Computed values

diamond cubic Si (space group #227), Au-Sn pair (Au_{Si}–Sn_{Si}), charge +1, spin 1, about C3v symmetry, nucleus: Si with 3 Si at 2.34 to 2.37 Å and 1 Sn at 2.54 Å, 4.24 Å from the atom with the most spin, mean of 3 alike by r²SCAN on HSE06 geometries (remark: the ground state is unsure; the isotropic part lacks core polarization) → ²⁹Si Fermi contact term -3.76 MHz, anisotropic HF interaction constant b for ²⁹Si (defined by A∥ = a + 2b) -1.67 MHz
3C-SiC, substitutional Fe on the Si site, 3C polytype, charge +2, spin 1, about Td symmetry, nucleus: Si with 4 C at 1.88 to 1.90 Å, 6.17 Å from the atom with the most spin, mean of 12 alike by r²SCAN on HSE06 geometries (remark: may be spin-contaminated; the isotropic part lacks core polarization) → ²⁹Si Fermi contact term -0.92 MHz, anisotropic HF interaction constant b for ²⁹Si (defined by A∥ = a + 2b) 0.03 MHz
alpha-quartz SiO2 (space group #154), Ga-Mg pair (Ga_{Si}–Mg_{Si}), charge 0, spin 1/2, about C1 symmetry, nucleus: Si with 4 O at 1.60 to 1.62 Å, 3.58 Å from the atom with the most spin by r²SCAN on HSE06 geometries (remark: the isotropic part lacks core polarization) → ²⁹Si Fermi contact term 0.41 MHz, anisotropic HF interaction constant b for ²⁹Si (defined by A∥ = a + 2b) -0.29 MHz
β-Si3N4, substitutional Os on the Si site, charge -1, spin 1/2, about Cs symmetry, nucleus: Si with 4 N at 1.67 to 1.78 Å, 2.71 Å from the atom with the most spin by DD-PBE0 on HSE06 geometries (remark: the isotropic part lacks core polarization) → ²⁹Si Fermi contact term -3.09 MHz, anisotropic HF interaction constant b for ²⁹Si (defined by A∥ = a + 2b) -1.45 MHz
zinc-blende SiGe, substitutional Au on the Si site, an ordered alloy, charge 0, spin 1/2, about Cs symmetry, nucleus: Si with 4 Ge at 2.38 to 2.41 Å, 2.38 Å from the atom with the most spin, mean of 2 alike by PBEsol on HSE06 geometries (remark: not the lowest state that a search found; the ground state is unsure; sensitive to the k-mesh; the isotropic part lacks core polarization) → ²⁹Si Fermi contact term -11.9 MHz, anisotropic HF interaction constant b for ²⁹Si (defined by A∥ = a + 2b) -3.62 MHz
HfSiO4 (space group I41/amd), Ti on Hf's site next to a vacancy of Hf, charge -1, spin 1/2, about C1 symmetry, nucleus: Si with 4 O at 1.63 Å, 3.41 Å from the atom with the most spin by DD-PBE0 on HSE06 geometries (remark: this charge is never the stable one; the isotropic part lacks core polarization) → ²⁹Si Fermi contact term 1.23 MHz, anisotropic HF interaction constant b for ²⁹Si (defined by A∥ = a + 2b) -0.39 MHz